In2ZrSe3 in P21/m
functional: HSE06
calculated layer band gap: 1.30 eV

FeCl₃ in P312
functional: HSE06
calculated layer band gap: 2.87 eV

AsP in P3m1
functional: r2SCAN+rVV10
calculated layer band gap: 2.16 eV
calculated layer least direct gap: 2.43 eV

BiPS₄ in P2₁/c
functional: r2SCAN+rVV10
calculated layer band gap: 2.40 eV
calculated layer band gap with spin-orbit coupling: 2.04 eV